Computed values

elementary step Mo(C<sub>6</sub>H<sub>6</sub>)(NH<sub>2</sub>)* → Mo(C<sub>6</sub>H<sub>6</sub>)* + NH<sub>2</sub>* on the Mo/N termination of β-Mo<sub>2</sub>N(001) by RPBE//rev-vdW-DF2 -> activation energy (E<sub>a</sub>) relative to the adsorbed reactant state 0.72 eV
the gas-phase dissociative electron attachment e⁻ + MeCp → C5H4 (SMILES [C]1C=CC=C1) + CH3⁻, parent molecule: methylcyclopentadienyl radical by r2SCAN-D4//ωB97X-D3(BJ) (remark: not checked against measurements) -> thermodynamic threshold (T = 0 K) 4.34 eV
gaseous RuOBr2⁺, doublet, cation of: dibromooxoruthenium by ωB97X-D3(BJ) -> energy of zero-point vibrations 0.140 eV
beta-Ga<sub>2</sub>O<sub>3</sub>, native O interstitial (O<sub>i</sub>), charge -1, spin 1/2, about Ci symmetry, nucleus: O with 3 Ga at 1.81 to 1.95 Å, 4.59 Å from the atom with the most spin, mean of 2 alike by r2SCAN on HSE06 geometries (remark: this charge is never the stable one; in a test radical the isotropic part was over 25% off the all-electron value) -> ¹⁷O isotropic hyperfine coupling constant -9.39 MHz, oxygen-17 anisotropic hyperfine constant b, defined by A∥ = a + 2b -2.12 MHz
W native oxide, modeled as a-WO<sub>3</sub> with 4.1 OH/nm², bis(tert-butylimido)bis(dimethylamido)molybdenum adsorbed, 1.46 nm² cell, gas at 10 Pa by transition-state theory on HSE06-D3(BJ)//r2SCAN+rVV10 (remark: not checked against measurements; one patch of a glass that a learned potential made) -> log10(θ) at adsorption-desorption equilibrium for the intact molecule, 250 °C, reactions ignored -6.5
MgCuSn (F-43m), r2SCAN structure by PBEsol + Boltzmann transport with a constant relaxation time (remark: the same calculation in r2SCAN missed its lab check on Hall coefficients for a constant mean free path) -> ordinary Hall coefficient R<sub>0</sub> in the weak-field limit at 295 K (negative for electron-like carriers) 1.80 ×10⁻¹⁰ m³/C
a-Si<sub>3</sub>N<sub>4</sub> surface bearing 4.3 NH<sub>2</sub> groups and 4.3 NH groups per nm², reaction [C5H7O2]* + HfCp2Cl2 → Cl* + [C5H7O2]Hf(C5H5)2Cl (HfCp2Cl2 = dichlorobis(cyclopentadienyl)hafnium) at a full inhibitor layer of acetylacetone (enol) (bound by Hacac + NH2* → C5H7O2* + NH3; 3.4 per nm²), less one molecule per cell,, 1.16 nm² cell by r2SCAN+rVV10 (remark: not checked against measurements; its edge-sharing tetrahedra may be unusually reactive; one patch of a glass that a learned potential made; the slab has a lower form) -> ΔE<sub>rxn</sub> (separated reactants → separated products) 0.86 eV
sinoite (Si<sub>2</sub>N<sub>2</sub>O), C-vacancy pair (CN–VN), charge -1, spin 1/2, about C1 symmetry, nucleus: N with 3 Si at 1.69 to 1.74 Å, 1.72 Å from the atom with the most spin by DFT-HSE06 -> ¹⁴N isotropic hyperfine coupling constant 16.0 MHz, nitrogen-14 anisotropic hyperfine parameter (A∥ − a)/2 1.70 MHz, ¹⁴N nuclear quadrupole coupling constant -1.92 MHz, asymmetry parameter of the electric-field-gradient (EFG) tensor 0.35, atomic spin population (Voronoi partitioning) 0.034 electrons, local s-channel spin population (PAW-sphere projection) 0.005 electrons
e + MoF<sub>3</sub>Cl → Cl + MoF<sub>3</sub>+ + 2e (dissociative ionization, gas phase) by ωB97M-V//ωB97X-D3(BJ) (remark: not checked against measurements) -> thermodynamic threshold (T = 0 K) 12.80 eV
polar orthorhombic (Pca21) Hf<sub>0.5</sub>Zr<sub>0.5</sub>O<sub>2</sub>, (111) film at -3% biaxial strain, one quasi-random Hf16Zr16O64 cell, uniform polarization reversal with the polar and spacer layers swapping roles by DFT (LDA) (remark: not checked against measurements) -> barrier height for polarization switching 32.1 meV per formula unit, c-axis spontaneous polarization, half the polarization change on switching 61.9 μC/cm²
Mo adatom on O-precovered Mo(110) (8.0 O/nm²), 1.12 nm² cell by rev-vdW-DF2 -> net adsorbate charge (Bader partitioning of the electron density) 0.50 e, ΔΦ<sub>ads</sub> -0.53 eV, top harmonic vibrational frequency of the adsorbed species 235 cm^-1
4-atom Mo cluster on hydroxylated monoclinic HfO2(-111), with 2.3 terminal OH and 2.3 bridging OH per nm², unreacted with the surface by r2SCAN+rVV10 (remark: this method missed its lab check; rests on an intact structure that is metastable against reacting with the surface) -> energy of the heaped or upright form less the flat-lying form -0.03 eV